Calculated properties

AlNi2V (P4/mmm), -1% biaxial strain in the (001) plane by HISS → calculated band gap 0.0 eV; vs experiment: unstrained AlNi2V (Heusler, Fm-3m): band gap 0 eV (a metal, no gap)
CdI2-type NiO2 by PET-OMAD-S+D3(BJ) (machine-learned potential) → volume 10 Å³/atom